Na₂Mg₂SbBi (#99) by RS-DDH → calculated direct gap E_g,dir 1.089 eV
Sr₃Ag₂Mg₂P₄ (#164), (101̄0) plane strained biaxially by +2% by HSE06 → volume 24.1 Å^3/atom
Cu₂ZnGeTe₂Se₂ (#1) by SevenNet-l3i5 (machine-learned potential) → volume 25.1 Å^3/atom
Ag2ZnPbS4 (I-4) by PBEsol (remark: without LO-TO splitting) → highest-frequency Γ mode without LO–TO splitting 293 cm⁻¹